According to r2SCAN+rVV10, an O atom (in O4Ru; bonded to Ru; one of 2 alike) of reacted RuO4 (turned into CH3O4Ru (with CH3 from the slab, on Si)) on SiO₂(101) (α-cristobalite, 4.9 Si–CH₃ nm⁻²) (θ = 0.61 nm⁻²) (remark: other products may be lower) has a bond length O-Ru of 1.68 Å and a height above the adsorbate-free surface's top heavy atom of 0.7 Å.